Simulation summary

r²SCAN gives Cd on Al's site in GaAl7N8 [Cm] (an ordered alloy, on the 2a site with 4 N neighbours at a mean 1.90 Å) a closest cadmium–nitrogen distance, charge state 0 of 2.14 Å, a distance of the Cd atom from the lattice site, charge 0 of 0.04 Å, a closest cadmium–nitrogen distance, charge state -1 of 2.18 Å and a distance of the Cd atom from the lattice site, charge -1 of 0.03 Å.